Relaxed structures from a DFT study of interstitial O near the interface of amorphous HfO2 on monolayer MoS2

They can include metastable forms and reference structures, such as a clean host or a free molecule. Learned potentials proposed many of the starting structures, and made any amorphous part.

A periodic cell (H8Hf46Mo16O97S32, charge -2), relaxed in r2SCAN+rVV10:
199
Lattice="12.6898 0 0 0 10.9897 0 0 0 19.6023" pbc="T T T"
S 0.282 9.299 1.131
S 11.259 6.699 1.416
S 9.671 9.539 1.43
S 1.711 1.23 1.54
S 11.281 1.229 1.484
S 8.024 1.267 1.482
S 0.183 3.971 1.492
S 9.653 3.973 1.46
S 1.811 6.688 1.538
S 8.025 6.747 1.493
S 3.349 9.52 1.521
S 6.465 9.514 1.541
S 4.875 1.278 1.562
S 3.329 3.993 1.596
S 6.438 4.019 1.551
S 4.871 6.772 1.623
Mo 11.346 8.6 2.89
Mo 9.654 0.365 3.012
Mo 8.066 3.096 3.043
Mo 11.247 3.089 3.037
Mo 0.155 5.814 3.023
Mo 9.646 5.822 2.997
Mo 1.707 8.582 3
Mo 8.085 8.582 3.03
Mo 0.116 0.314 3.118
Mo 3.298 0.343 3.102
Mo 6.479 0.353 3.091
Mo 1.726 3.074 3.114
Mo 4.898 3.086 3.148
Mo 6.487 5.847 3.113
Mo 4.903 8.6 3.125
Mo 3.324 5.816 3.159
S 11.24 6.788 4.487
S 9.737 9.473 4.5
S 1.687 1.225 4.64
S 8.088 1.273 4.6
S 11.197 1.265 4.604
S 0.115 4.017 4.61
S 9.666 4.02 4.584
S 1.682 6.771 4.623
S 8.122 6.77 4.602
S 0.135 9.449 4.562
S 3.27 9.489 4.636
S 6.533 9.505 4.645
S 4.894 1.237 4.678
S 3.298 3.988 4.718
S 6.524 4.006 4.661
S 4.917 6.768 4.696
H 8.947 10.085 6.624
H 11.293 7.47 6.815
H 8.877 3.438 7.125
O 2.371 2.089 7.279
O 11.826 10.678 7.275
O 9.06 10.76 7.304
O 11.942 2.605 7.391
H 6.185 5.486 7.374
O 12.07 7.534 7.385
Hf 10.629 1.195 7.47
O 6.593 6.353 7.531
O 1.455 4.787 7.63
O 3.521 6.655 7.584
O 5.209 3.914 7.76
O 4.183 9.813 7.839
O 8.797 2.862 7.905
O 1.796 9.79 7.997
Hf 3.467 4.763 8.223
Hf 2.971 0.533 8.33
O 5.035 1.122 8.261
Hf 0.922 2.879 8.385
O 10.92 4.994 8.383
Hf 12.557 9.306 8.433
O 7.427 9.007 8.466
Hf 6.465 2.632 8.626
Hf 12.673 5.856 8.575
Hf 3.15 8.22 8.657
Hf 5.852 10.247 8.845
O 1.191 7.521 9.093
O 7.375 0.709 9.206
O 0.923 1.129 9.323
Hf 7.067 7.077 9.251
O 10.33 0.767 9.384
O 8.984 6.458 9.411
O 10.581 8.891 9.41
Hf 8.972 10.098 9.367
O 7.326 4.46 9.547
O 2.884 3.252 9.579
Hf 9.465 4.424 9.614
O 5.159 8.097 9.583
O 0.554 4.3 9.995
O 3.506 5.654 10.096
O 3.047 0.202 10.328
O 12.033 6.587 10.428
O 0.333 9.711 10.391
O 5.822 2.582 10.493
O 11.017 3.24 10.579
O 2.932 8.319 10.808
O 8.305 8.588 10.823
O 5.678 10.61 10.779
Hf 10.07 7.399 10.929
O 8.446 2.7 10.956
O 6.379 6.278 11.091
Hf 1.044 0.539 11.224
Hf 0.76 7.921 11.211
Hf 10.192 1.602 11.279
Hf 4.477 6.955 11.336
O 8.746 10.982 11.276
Hf 6.979 1.12 11.402
Hf 2.678 4.107 11.387
O 10.108 5.38 11.389
Hf 6.674 4.217 11.532
Hf 12.044 4.738 11.657
Hf 3.905 10.203 11.858
O 1.327 5.621 11.974
O 1.633 2.362 12.086
O 11.5 8.285 12.13
O 11.911 0.799 12.185
O 4.687 4.411 12.195
O 5.13 8.633 12.463
O 1.966 10.308 12.533
Hf 8.116 9.36 12.736
O 4.425 0.661 13.024
O 6.712 2.516 12.993
O 8.046 4.744 12.994
O 9.13 7.458 12.962
O 1.338 7.984 13.088
O 3.594 6.648 13.179
O 7.031 10.969 13.174
O 9.683 1.774 13.257
O 12.182 3.67 13.371
O 9.82 9.908 13.474
O 2.603 4.125 13.645
O 12.051 6.247 13.716
Hf 11.042 0.436 14.137
Hf 1.177 2.674 14.147
Hf 1.618 6.19 14.064
Hf 10.893 8.028 14.056
Hf 8.412 3.095 14.25
O 5.872 6.028 14.156
Hf 4.905 7.846 14.337
Hf 5.762 0.963 14.433
Hf 4.466 4.563 14.409
Hf 7.909 6.355 14.36
O 7.054 8.386 14.36
Hf 1.451 9.505 14.452
O 12.083 9.66 14.573
O 1.548 0.605 14.681
O 3.425 9.175 14.841
O 4.624 2.582 15.07
O 9.853 6.275 15.117
Hf 11.421 4.894 15.242
O 12.291 1.848 15.325
O 10.049 3.374 15.445
O 0.787 4.643 15.353
O 7.384 1.885 15.501
O 7.672 4.596 15.468
O 3.283 5.886 15.482
O 1.206 7.613 15.464
O 5.585 10.379 15.637
O 10.01 0.642 15.774
O 9.616 8.816 15.836
O 2.114 2.674 16.097
O 5.153 7.891 16.346
O 7.69 6.97 16.425
O 5.139 4.559 16.549
O 11.793 6.629 16.538
Hf 6.978 8.965 16.58
Hf 1.138 0.787 16.727
O 1.501 9.751 16.68
Hf 3.779 9.583 16.859
Hf 11.087 2.159 17.033
Hf 4.089 2.544 17.055
Hf 9.935 7.225 17.095
O 7.912 10.65 17.149
O 11.693 4.145 17.191
O 3.212 0.61 17.273
Hf 1.086 4.055 17.319
Hf 7.05 5.132 17.292
Hf 10.055 10.284 17.333
O 11.906 0.202 17.356
Hf 3.642 6.057 17.448
Hf 0.628 7.847 17.431
Hf 7.607 1.654 17.476
O 1.498 5.99 17.841
O 2.995 7.973 17.776
O 5.661 1.669 17.868
O 11.233 8.632 17.865
O 0.408 2.266 18.013
O 3.109 4.053 18.047
O 7.694 3.522 18.128
O 5.528 9.536 18.13
O 9.602 1.37 18.173
O 9.006 5.726 18.196
O 8.595 8.566 18.207
O 5.534 6.121 18.467
H 5.726 10.394 18.532
H 9.389 4.973 18.663
H 5.68 6.83 19.106
H 8.446 8.487 19.156
O 0.643 8.396 19.442

A periodic cell (H8Hf46Mo16O97S32, charge -1, net moment 1 μB), relaxed in r2SCAN+rVV10:
199
Lattice="12.6898 0 0 0 10.9897 0 0 0 19.6023" pbc="T T T"
S 11.287 0.819 1.435
S 9.685 3.581 1.444
S 0.315 9 1.42
S 1.804 0.822 1.483
S 4.934 0.83 1.547
S 8.071 0.821 1.474
S 0.225 3.586 1.462
S 6.484 3.595 1.541
S 1.825 6.307 1.533
S 8.06 6.322 1.538
S 11.291 6.308 1.45
S 9.69 9.054 1.501
S 3.386 3.577 1.56
S 4.921 6.321 1.635
S 6.513 9.046 1.565
S 3.404 9.055 1.556
Mo 8.113 2.664 3.025
Mo 11.296 2.675 2.987
Mo 0.194 5.402 3.032
Mo 9.685 5.393 3.027
Mo 11.369 8.175 2.991
Mo 0.189 10.842 2.991
Mo 9.696 10.909 3.01
Mo 1.775 2.656 3.062
Mo 4.944 2.651 3.124
Mo 3.352 5.391 3.143
Mo 6.524 5.399 3.136
Mo 1.787 8.147 3.086
Mo 8.108 8.137 3.098
Mo 3.356 10.892 3.093
Mo 6.524 10.896 3.088
Mo 4.951 8.152 3.159
S 11.277 0.85 4.538
S 1.716 0.798 4.59
S 8.134 0.849 4.58
S 0.17 3.575 4.574
S 9.722 3.562 4.571
S 8.155 6.308 4.647
S 11.285 6.336 4.552
S 0.198 9.073 4.612
S 9.758 9.069 4.574
S 4.937 0.81 4.665
S 3.333 3.548 4.676
S 6.564 3.545 4.661
S 1.729 6.312 4.651
S 4.94 6.306 4.712
S 3.342 9.077 4.68
S 6.561 9.081 4.685
H 8.898 10.102 6.664
H 11.127 7.544 6.99
H 8.838 3.521 7.128
O 2.279 2.119 7.213
O 9.069 10.799 7.307
O 11.836 10.752 7.291
O 11.897 2.675 7.354
H 6.165 5.615 7.368
O 11.994 7.609 7.408
Hf 10.614 1.242 7.475
O 6.571 6.484 7.522
O 1.435 4.874 7.614
O 3.486 6.776 7.556
O 5.181 4.037 7.739
O 4.164 9.919 7.834
O 8.74 2.96 7.914
O 1.779 9.88 8.009
O 5.007 1.238 8.247
Hf 3.449 4.891 8.222
Hf 2.941 0.628 8.321
Hf 0.887 2.963 8.336
O 10.912 5.074 8.391
O 7.399 9.116 8.475
Hf 12.542 9.378 8.458
Hf 6.435 2.75 8.617
Hf 12.658 5.945 8.582
Hf 3.137 8.322 8.664
Hf 5.828 10.364 8.846
O 1.171 7.614 9.087
O 7.352 0.821 9.198
O 0.896 1.247 9.327
Hf 7.044 7.182 9.257
O 10.311 0.863 9.384
O 8.97 6.569 9.408
O 10.559 8.993 9.422
Hf 8.945 10.194 9.385
O 2.865 3.351 9.535
O 7.292 4.591 9.544
Hf 9.435 4.53 9.616
O 5.131 8.198 9.589
O 0.565 4.397 10.008
O 3.478 5.772 10.079
O 3.022 0.306 10.321
O 12.01 6.686 10.428
O 0.324 9.809 10.402
O 5.797 2.704 10.488
O 11.004 3.35 10.574
O 2.908 8.417 10.823
O 8.286 8.698 10.832
O 5.658 10.729 10.778
O 8.427 2.823 10.945
Hf 10.05 7.504 10.937
O 6.363 6.402 11.102
Hf 1.021 0.649 11.22
Hf 0.748 8.012 11.223
O 8.72 0.112 11.279
Hf 10.17 1.718 11.275
Hf 2.62 4.212 11.347
Hf 6.954 1.243 11.398
O 10.083 5.483 11.394
Hf 4.453 7.049 11.354
Hf 6.645 4.343 11.529
Hf 12.021 4.846 11.651
Hf 3.886 10.317 11.853
O 1.31 5.759 11.966
O 1.613 2.478 12.082
O 11.485 8.396 12.127
O 11.889 0.918 12.181
O 4.655 4.575 12.179
O 5.114 8.747 12.457
O 1.954 10.438 12.541
Hf 8.103 9.491 12.74
O 4.405 0.781 13.02
O 6.688 2.645 12.987
O 8.014 4.876 12.998
O 9.117 7.586 12.971
O 1.318 8.113 13.101
O 7.01 0.108 13.175
O 3.579 6.778 13.217
O 9.663 1.906 13.252
O 12.17 3.796 13.374
O 9.809 10.037 13.474
O 2.578 4.262 13.627
O 12.042 6.373 13.718
Hf 11.027 0.568 14.131
Hf 1.17 2.804 14.146
Hf 1.598 6.314 14.062
Hf 10.889 8.158 14.056
Hf 8.393 3.229 14.243
O 5.854 6.169 14.181
Hf 4.9 7.995 14.34
Hf 5.736 1.101 14.425
Hf 4.437 4.71 14.401
Hf 7.897 6.488 14.365
O 7.046 8.528 14.373
Hf 1.442 9.651 14.447
O 12.078 9.799 14.566
O 1.552 0.747 14.685
O 3.411 9.31 14.847
O 4.612 2.734 15.072
O 9.843 6.405 15.122
Hf 11.405 5.019 15.232
O 12.286 1.979 15.327
O 10.033 3.499 15.44
O 0.769 4.776 15.355
O 7.364 2.023 15.494
O 7.667 4.734 15.477
O 3.241 5.988 15.509
O 1.192 7.751 15.478
O 5.567 10.52 15.645
O 10.001 0.777 15.775
O 9.661 8.949 15.838
O 2.11 2.822 16.105
O 7.689 7.121 16.434
O 5.13 8.038 16.355
O 11.797 6.77 16.52
O 5.128 4.699 16.583
Hf 6.96 9.11 16.584
Hf 1.135 0.932 16.729
O 1.494 9.894 16.681
Hf 3.765 9.729 16.86
Hf 11.074 2.295 17.026
Hf 4.083 2.701 17.061
Hf 9.947 7.355 17.095
O 7.911 10.786 17.134
O 11.674 4.284 17.19
O 3.207 0.756 17.276
Hf 1.068 4.203 17.319
Hf 7.044 5.277 17.292
Hf 10.063 10.414 17.322
O 11.901 0.337 17.358
Hf 0.631 7.989 17.4
Hf 7.596 1.792 17.463
Hf 3.634 6.197 17.459
O 2.962 8.116 17.786
O 5.652 1.815 17.877
O 1.457 6.147 17.871
O 11.271 8.745 17.899
O 0.397 2.41 18.011
O 7.684 3.661 18.13
O 3.09 4.213 18.066
O 5.518 9.677 18.149
O 9.592 1.502 18.176
O 9.023 5.85 18.184
O 8.621 8.719 18.203
O 5.547 6.347 18.453
H 5.71 10.542 18.541
H 9.411 5.071 18.599
H 5.708 7.172 18.929
H 8.513 8.655 19.159
O 0.696 8.823 19.547

A periodic cell (H8Hf46Mo16O97S32), relaxed in r2SCAN+rVV10:
199
Lattice="12.6898 0 0 0 10.9897 0 0 0 19.6023" pbc="T T T"
S 1.597 0.762 1.447
S 11.049 0.762 1.419
S 9.46 3.523 1.44
S 12.687 3.517 1.438
S 11.07 6.237 1.421
S 4.72 0.762 1.528
S 7.851 0.762 1.475
S 3.167 3.506 1.528
S 6.271 3.522 1.517
S 1.605 6.236 1.501
S 7.852 6.262 1.509
S 0.076 8.94 1.463
S 3.19 8.991 1.526
S 9.428 8.991 1.502
S 4.703 6.252 1.59
S 6.283 8.984 1.561
Mo 1.557 2.581 3.031
Mo 7.891 2.602 3.022
Mo 11.071 2.608 2.971
Mo 9.483 5.345 3.007
Mo 12.664 5.341 3.006
Mo 11.068 8.069 2.964
Mo 9.469 10.841 3.009
Mo 12.667 10.847 2.954
Mo 4.725 2.585 3.099
Mo 3.133 5.321 3.108
Mo 6.309 5.331 3.1
Mo 1.601 8.06 3.057
Mo 4.724 8.082 3.135
Mo 7.886 8.079 3.092
Mo 3.134 10.827 3.071
Mo 6.299 10.83 3.08
S 11.061 0.791 4.524
S 12.647 3.515 4.545
S 11.073 6.26 4.545
S 12.65 9.016 4.504
S 1.506 0.746 4.577
S 4.71 0.748 4.648
S 7.905 0.781 4.582
S 3.116 3.484 4.644
S 6.339 3.487 4.639
S 9.504 3.512 4.555
S 1.521 6.242 4.627
S 7.932 6.237 4.627
S 9.52 9.006 4.575
S 4.726 6.23 4.678
S 3.124 9.008 4.662
S 6.324 9.008 4.675
H 8.903 10.137 6.672
H 11.181 7.513 7.017
H 8.883 3.487 7.105
O 2.344 2.041 7.164
O 11.994 2.649 7.325
O 11.943 10.716 7.252
O 9.144 10.826 7.298
H 6.229 5.595 7.386
O 12.083 7.579 7.356
Hf 10.731 1.199 7.481
O 6.597 6.484 7.533
O 3.567 6.777 7.541
O 1.535 4.839 7.587
O 5.273 4.022 7.732
O 4.265 9.902 7.827
O 8.793 2.962 7.918
O 1.869 9.853 7.986
Hf 3.549 4.894 8.21
Hf 3.031 0.591 8.313
O 5.092 1.228 8.275
Hf 0.994 2.924 8.3
O 11.006 5.061 8.35
Hf 12.634 9.34 8.443
Hf 0.059 5.926 8.529
O 7.469 9.132 8.458
Hf 6.512 2.744 8.651
Hf 3.233 8.31 8.669
Hf 5.904 10.361 8.886
O 1.265 7.586 9.044
O 7.445 0.818 9.228
O 1.001 1.23 9.331
O 9.033 6.559 9.339
Hf 7.103 7.199 9.252
O 10.428 0.836 9.389
O 10.631 8.978 9.366
Hf 9.027 10.201 9.383
O 2.964 3.324 9.486
Hf 9.501 4.506 9.563
O 7.362 4.583 9.562
O 5.207 8.205 9.612
O 0.703 4.365 10.006
O 3.565 5.747 10.069
O 3.12 0.217 10.305
O 12.085 6.676 10.358
O 0.424 9.765 10.376
O 5.897 2.706 10.537
O 11.095 3.332 10.477
O 2.974 8.348 10.836
O 8.364 8.706 10.8
O 5.78 10.732 10.826
O 8.542 2.817 10.936
Hf 10.105 7.473 10.857
O 6.458 6.412 11.11
Hf 1.113 0.592 11.216
Hf 0.869 7.95 11.191
O 8.861 0.11 11.302
Hf 10.299 1.725 11.278
Hf 2.643 4.183 11.287
O 10.136 5.459 11.332
Hf 7.088 1.256 11.417
Hf 4.527 7.002 11.393
Hf 6.752 4.36 11.559
Hf 12.083 4.819 11.574
O 1.36 5.81 11.937
Hf 3.996 10.32 11.882
O 1.869 2.364 12.045
O 11.572 8.381 12.029
O 11.986 0.872 12.207
O 4.742 4.628 12.184
O 5.165 8.727 12.454
O 2.048 10.382 12.544
Hf 8.187 9.488 12.733
O 9.225 7.582 12.904
O 6.842 2.671 13.024
O 8.125 4.898 13.045
O 4.511 0.775 13.057
O 12.448 3.672 13.098
O 1.284 8.095 13.134
O 7.135 0.134 13.196
O 9.807 1.994 13.259
O 3.65 6.783 13.276
O 2.599 4.302 13.602
O 9.858 10.021 13.599
O 12.062 6.366 13.849
Hf 11.038 8.212 13.903
Hf 1.267 2.77 14.055
Hf 1.621 6.274 14.057
Hf 11.079 0.613 14.191
O 5.95 6.191 14.206
Hf 8.55 3.296 14.304
O 7.114 8.529 14.281
Hf 5.866 1.18 14.415
Hf 4.487 4.774 14.372
Hf 8.005 6.56 14.386
Hf 5.022 8.025 14.36
Hf 1.522 9.643 14.446
O 12.134 9.81 14.62
O 1.615 0.723 14.664
O 3.499 9.345 14.842
O 4.697 2.8 15.031
O 9.935 6.876 15.248
O 12.365 2.006 15.283
O 10.267 3.796 15.431
O 0.699 4.863 15.402
O 7.859 4.814 15.533
O 3.256 5.962 15.541
O 1.239 7.724 15.521
O 7.451 2.127 15.575
Hf 11.412 5.46 15.653
O 5.71 10.65 15.707
O 9.982 1.023 15.758
O 2.168 2.876 16.039
O 9.143 9.353 16.214
O 7.686 7.197 16.403
O 5.215 8.143 16.383
O 5.228 4.773 16.56
Hf 1.171 0.97 16.684
Hf 7.027 9.265 16.72
O 1.565 9.924 16.709
Hf 3.838 9.812 16.856
Hf 11.192 2.491 16.97
Hf 4.137 2.739 17.01
O 11.728 7.167 16.985
O 3.242 0.825 17.232
O 11.925 0.435 17.32
Hf 1.206 4.236 17.296
Hf 7.112 5.375 17.316
Hf 9.701 7.717 17.326
O 11.802 4.448 17.406
Hf 0.91 8.005 17.441
Hf 3.772 6.215 17.458
Hf 9.965 10.789 17.477
Hf 7.59 1.966 17.563
O 3.054 8.161 17.804
O 7.873 10.943 17.754
O 5.644 1.902 17.928
O 1.618 6.171 17.885
O 0.49 2.469 17.961
O 9.17 5.846 18.03
O 3.199 4.235 18.056
O 9.677 1.855 18.15
O 5.422 9.903 18.209
O 7.595 3.788 18.314
H 9.641 5.152 18.502
O 5.628 6.413 18.487
O 7.821 8.323 18.465
O 10.468 9.146 18.455
H 5.607 10.821 18.471
H 5.933 7.276 18.808
H 7.962 8.962 19.172
O 0.342 8.801 19.576

A periodic cell (H8Hf46Mo16O97S32, charge -1, net moment 1 μB), relaxed in r2SCAN+rVV10:
199
Lattice="12.6898 0 0 0 10.9897 0 0 0 19.6023" pbc="T T T"
O 1.715 0.97 0.208
S 7.854 1.115 1.513
S 11.079 1.11 1.523
S 0.002 3.854 1.511
S 6.268 3.876 1.548
S 9.482 3.86 1.492
S 7.86 6.624 1.529
S 11.082 6.602 1.486
S 0.004 9.349 1.515
S 9.488 9.364 1.548
S 4.701 1.112 1.596
S 3.148 3.859 1.589
S 1.583 6.613 1.552
S 4.696 6.636 1.619
S 3.167 9.367 1.592
S 6.29 9.361 1.594
S 1.594 1.066 1.681
Mo 9.477 5.696 3.04
Mo 6.303 0.209 3.128
Mo 9.458 0.221 3.067
Mo 12.623 0.153 3.1
Mo 4.723 2.95 3.146
Mo 1.554 2.971 3.127
Mo 7.887 2.961 3.054
Mo 11.073 2.964 3.056
Mo 3.137 5.688 3.144
Mo 6.305 5.698 3.114
Mo 12.659 5.687 3.064
Mo 1.563 8.436 3.112
Mo 7.889 8.441 3.103
Mo 11.103 8.423 3.054
Mo 3.171 0.17 3.186
Mo 4.724 8.445 3.169
S 1.507 1.099 4.648
S 11.02 1.147 4.625
S 7.9 1.152 4.632
S 9.481 3.878 4.6
S 12.63 3.884 4.633
S 7.923 6.605 4.636
S 11.054 6.593 4.59
S 9.511 9.349 4.598
S 12.654 9.322 4.642
S 4.749 1.128 4.721
S 3.142 3.87 4.709
S 6.343 3.866 4.659
S 1.526 6.6 4.664
S 4.738 6.595 4.699
S 3.124 9.318 4.724
S 6.337 9.366 4.698
H 8.981 10.105 6.657
H 11.197 7.499 6.94
H 8.917 3.448 7.121
O 2.396 2.102 7.222
O 11.845 10.715 7.264
O 9.085 10.793 7.326
O 11.961 2.63 7.355
H 6.21 5.51 7.386
O 12.056 7.573 7.374
Hf 10.643 1.226 7.494
O 6.613 6.382 7.534
O 1.502 4.822 7.595
O 3.551 6.693 7.6
O 5.242 3.948 7.766
O 4.226 9.863 7.814
O 8.836 2.875 7.904
O 1.828 9.842 7.969
Hf 3.507 4.799 8.236
Hf 3.015 0.583 8.308
O 5.084 1.161 8.25
Hf 0.949 2.915 8.332
O 10.939 5.044 8.339
Hf 12.584 9.344 8.409
O 7.476 9.033 8.474
Hf 6.507 2.661 8.627
Hf 0.018 5.885 8.551
Hf 3.176 8.283 8.627
Hf 5.898 10.279 8.831
O 1.218 7.567 9.055
O 7.418 0.738 9.219
Hf 7.115 7.101 9.248
O 0.958 1.177 9.293
O 10.373 0.784 9.406
O 9.031 6.5 9.409
O 10.626 8.916 9.41
Hf 9.015 10.119 9.387
O 7.379 4.489 9.54
O 2.903 3.273 9.561
Hf 9.516 4.464 9.593
O 5.206 8.148 9.566
O 0.53 4.328 9.91
O 3.604 5.643 10.12
O 3.086 0.253 10.311
O 12.091 6.614 10.422
O 0.372 9.764 10.363
O 5.866 2.61 10.496
O 11.042 3.264 10.563
O 2.971 8.366 10.765
O 8.357 8.61 10.842
O 5.711 10.645 10.765
Hf 10.125 7.424 10.937
O 8.475 2.726 10.977
O 6.414 6.302 11.087
Hf 1.082 0.593 11.186
Hf 0.789 7.982 11.174
O 8.79 0.015 11.295
Hf 10.227 1.636 11.289
Hf 4.528 7.034 11.296
Hf 7.02 1.139 11.406
Hf 2.821 4.091 11.405
O 10.163 5.405 11.37
Hf 6.745 4.239 11.53
Hf 12.109 4.757 11.619
Hf 3.954 10.261 11.844
O 1.423 5.565 11.937
O 1.698 2.388 12.078
O 11.556 8.335 12.121
O 11.96 0.834 12.179
O 4.776 4.361 12.24
O 5.163 8.679 12.467
O 2.005 10.353 12.5
Hf 8.183 9.383 12.752
O 4.467 0.704 13.029
O 6.766 2.521 13.011
O 8.101 4.764 13.003
O 9.2 7.477 12.979
O 1.42 7.998 13.031
O 3.667 6.655 13.14
O 7.063 10.972 13.174
O 9.724 1.779 13.27
O 12.228 3.67 13.346
O 9.883 9.914 13.504
O 12.109 6.237 13.598
O 2.687 4.13 13.655
Hf 1.71 6.182 13.977
Hf 11.101 0.447 14.125
Hf 1.24 2.689 14.131
Hf 10.987 8.024 14.068
O 5.932 6.052 14.17
Hf 8.448 3.106 14.253
Hf 4.955 7.858 14.327
Hf 5.815 0.981 14.439
Hf 4.55 4.568 14.421
Hf 7.968 6.376 14.366
O 7.11 8.409 14.378
Hf 1.532 9.564 14.385
O 12.177 9.676 14.554
O 1.621 0.647 14.678
O 3.494 9.22 14.823
O 4.695 2.603 15.105
Hf 11.478 4.888 15.123
O 9.898 6.249 15.109
O 12.35 1.867 15.314
O 0.848 4.682 15.299
O 10.102 3.373 15.415
O 1.34 7.645 15.368
O 7.439 1.889 15.521
O 7.717 4.615 15.478
O 3.354 5.917 15.464
O 5.649 10.397 15.658
O 10.086 0.638 15.782
O 9.799 8.817 15.86
O 2.166 2.714 16.104
O 11.891 6.771 16.26
O 7.773 7.014 16.447
O 5.177 7.904 16.352
O 5.204 4.597 16.576
Hf 7.021 8.987 16.591
O 1.563 9.789 16.642
Hf 1.195 0.839 16.736
Hf 3.832 9.629 16.84
Hf 11.123 2.221 16.996
Hf 4.145 2.59 17.078
O 11.711 4.269 17.113
Hf 10.075 7.217 17.081
O 3.287 0.644 17.222
Hf 0.729 7.867 17.216
O 7.994 10.642 17.152
Hf 1.117 4.124 17.268
Hf 7.129 5.161 17.304
Hf 10.168 10.3 17.337
O 11.982 0.224 17.366
Hf 3.72 6.108 17.43
Hf 7.656 1.656 17.496
O 1.495 6.067 17.813
O 2.995 8.025 17.785
O 5.711 1.713 17.904
O 0.37 2.371 17.931
O 11.49 8.56 17.922
O 3.139 4.143 18.023
O 7.78 3.536 18.114
O 5.579 9.535 18.139
O 9.67 1.382 18.164
O 9.095 5.756 18.2
O 8.82 8.604 18.212
O 5.606 6.183 18.47
H 9.472 4.985 18.641
H 5.775 10.376 18.578
H 5.766 6.931 19.057
H 8.726 8.488 19.166
